First-principles data

The (110) surface of Fe2CoAu (Pmmm) (6.4 Å film) was studied in EAM (force field), where its surface energy γ equals 1.4 J/m².
Within GGA-PBEsol, a (001)-oriented tetragonal tungsten disilicide surface (I4/mmm) (15.7 Å film) (remark: doubtful: it includes the strain energy of another functional's geometry) is found to have a surface energy γ of 2.8 J/m².
Within GGA-PBEsol, a (110)-oriented β-gallium(III) nitride surface (15.9 Å film) is found to have a surface energy γ of 1.9 J/m².
Within vdW-DF, a (112̄0)-oriented Pb₃C₂Ge surface (P3m1) (8.0 Å film) (remark: doubtful: it includes the strain energy of another functional's geometry) is found to have a surface energy γ of 0.5 J/m².
Within GGA-PBE, a (100)-oriented CuBiOTe surface (P4/nmm) (6.0 Å film) is found to have a surface energy γ of 0.4 J/m².
The (111) surface of LaB6 (Pm-3m) (9.5 Å film) was studied in DFT-LDA (remark: doubtful: it includes the strain energy of another functional's geometry), where its surface energy γ equals 1.9 J/m².
The (010) surface of Mg4SeTe3 (Cm) (4.5 Å film) was studied in DFT-LDA (remark: doubtful: it includes the strain energy of another functional's geometry), where its surface energy γ equals 0.4 J/m².
Within r²SCAN, a (001)-oriented MgTiN₂ surface (Pnma) (10.7 Å film) (remark: doubtful: it includes the strain energy of another functional's geometry) is found to have a surface energy γ of 1.6 J/m².
Within GGA-PBEsol, the (100) surface of LaSn2 (Cmmm) (9.1 Å film) is found to have a surface energy γ of 0.9 J/m².
Within PET-OMat-S (machine-learned potential), the (10-10) surface of δ′-NbN (P63/mmc) (10.1 Å film) is found to have a surface energy γ of 1.5 J/m².
Within DFT-LDA, a (010)-oriented Sc₂InAlN₄ surface (C2/m) (6.4 Å film) (remark: doubtful: it includes the strain energy of another functional's geometry) is found to have a surface energy γ of 2.5 J/m².
The (110) surface of AlN (F-43m) (13.9 Å film) was studied in DFT-LDA (remark: doubtful: it includes the strain energy of another functional's geometry), where its surface energy γ equals 2.6 J/m².
a (100)-oriented ordered NiGe₀.₅Si₀.₅ surface (Pmn2₁) (8.5 Å film) was studied in GGA-PBE, where its surface energy γ equals 1.6 J/m².
Within CHGNet 0.3.0 (machine-learned potential), the (11-20) surface of RbLaO2 (R-3m) (7.5 Å film) is found to have a surface energy γ of 0.5 J/m².
Within RPBE, a (0001)-oriented corundum-type titanium sesquioxide surface (6.9 Å film) is found to have a surface energy γ of 1.4 J/m².
a (112̄0)-oriented InAl₂BP₄ surface (P3m1) (9.4 Å film) was studied in MS2 (remark: doubtful: it includes the strain energy of another functional's geometry), where its surface energy γ equals 0.4 J/m².
The (010) surface of lanthanum orthoantimonate (LaSbO₄) (Pbcn) (19.4 Å film) was studied in GGA-PBEsol, where its surface energy γ equals 1.0 J/m².
Within GGA-PBEsol, the (10-10) surface of TiNbC2 (R-3m) (4.5 Å film) (remark: doubtful: it includes the strain energy of another functional's geometry) is found to have a surface energy γ of 4.3 J/m².
Within WC, the (001) surface of SZO (SrZrO₃) (Pnma) (8.6 Å film) (remark: doubtful: it includes the strain energy of another functional's geometry) is found to have a surface energy γ of 1.2 J/m².
a (001)-oriented beta-diantimony tetroxide surface (11.8 Å film) was studied in PBE+rVV10L (remark: doubtful: it includes the strain energy of another functional's geometry), where its surface energy γ equals 1.3 J/m².
Within PET-OMAD-S (machine-learned potential), a (112̄0)-oriented Zr₂N₂S surface (P6₃/mmc) (5.4 Å film) is found to have a surface energy γ of 1.6 J/m².
Within GGA-PBEsol, a (110)-oriented zinc-blende cadmium selenide surface (17.2 Å film) is found to have a surface energy γ of 0.3 J/m².
a (110)-oriented bcc iron surface (Im3̄m) (7.9 Å film) was studied in EAM (force field), where its surface energy γ equals 1.7 J/m². In experiments on Fe (Im-3m), the mean surface energy is 2 J/m².
Within r2SCAN+rVV10, a (010)-oriented Pt₃Se₄Te₂ surface (C2/m) (5.8 Å film) (remark: doubtful: it includes the strain energy of another functional's geometry) is found to have a surface energy γ of 1.0 J/m².
Within r²SCAN, a (100)-oriented NbNiAl₂ surface (I4̄m2) (9.4 Å film) (remark: doubtful: it includes the strain energy of another functional's geometry) is found to have a surface energy γ of 1.9 J/m².
The (100) surface of Zr4CAs4 (I4/mmm) (9.3 Å film) was studied in PET-OMAD-S (machine-learned potential), where its surface energy γ equals 0.7 J/m².
a (100)-oriented ordered Ca₀.₅Sr₀.₅O₂ surface (I422) (4.9 Å film) was studied in GGA-PBE (remark: doubtful: it includes the strain energy of another functional's geometry), where its surface energy γ equals 0.9 J/m².
Within PET-OMAD-S (machine-learned potential), the (110) surface of molybdenum tetraboride (MoB₄) (Immm) (12.6 Å film) is found to have a surface energy γ of 2.3 J/m².
a (112̄0)-oriented Ga₃PAsSb surface (P3m1) (6.0 Å film) was studied in r²SCAN (remark: doubtful: it includes the strain energy of another functional's geometry), where its surface energy γ equals 0.7 J/m².
Within GGA-PBEsol, the (001) surface of silver diphosphide (AgP₂) (P2₁/c) (10.7 Å film) is found to have a surface energy γ of 1.1 J/m².
a (0001)-oriented MoPb₂ surface (P6₂22) (5.0 Å film) was studied in DFT-LDA (remark: doubtful: it includes the strain energy of another functional's geometry), where its surface energy γ equals 0.3 J/m².
Within GGA-PBE, a (101̄0)-oriented hcp gold surface (P6₃/mmc) (15.1 Å film) is found to have a surface energy γ of 0.7 J/m². Measurements on Au (Fm-3m) find a mean surface energy of 1.4 J/m² (solid-vapor).